Calculated properties

With PBEsol, we obtain for C (space group Fd-3m) (-2% biaxial strain in the (001) plane) a lowest optical phonon at the zone centre (negative if imaginary) of 1342 cm⁻¹, a mean lattice thermal conductivity at 300 K of 2762 W/(m K), a lattice thermal conductivity across the c axis at 300 K of 2742 W/(m K), a lattice thermal conductivity along the c axis at 300 K of 2801 W/(m K) and a mean lattice thermal conductivity at 300 K with a single isotope of each element of 3724 W/(m K). In the lab, unstrained C (diamond, Fd-3m) shows a thermal conductivity of 2000 W/(m K) (293 K) and a thermal conductivity of 2000 W/(m K).

Calculations on alpha-ThSi2-type LaSi₂ with r2SCAN yield a lowest optical phonon at the zone centre (negative if imaginary) of 106.8 cm⁻¹.